| Compound | Symmetry | System | Theory | Remark | Result |
|---|---|---|---|---|---|
| NbP | Fm-3m | - | r²SCAN+rVV10 | doubtful | electronic density of states near the Fermi level (within about 0.2 eV) 0.696 states/eV per atom; mean Fermi velocity ⟨v_F⟩ 7.282 10⁵ m/s |
| MgZn2O3 | Cm | ordered, space group Cm, 44% unlike pairs | rigid-ion Morse (force field) | - | E_rel (reference: Cm ordering, 50% unlike pairs) 0.538 meV atom⁻¹ |
| Hg2CuP | Cmcm | - | PET-OMat-S (machine-learned potential) | doubtful: it relaxed to a cell whose proportions differ from the given one's by over 8% | volume 20.8 Å³ per atom |
| ScGaN2 | P3m1 | - | DFT (PBE) | - | unit-cell parameter a 3.391 angstrom; unit-cell edge length c 5.313 angstrom; calculated density 4.478 g/cc; mean nearest-neighbour distance 2.007 angstrom; shortest N–neighbor distance in the first coordination shell 1.966 angstrom; d_max from N to its first coordination shell 2.153 angstrom |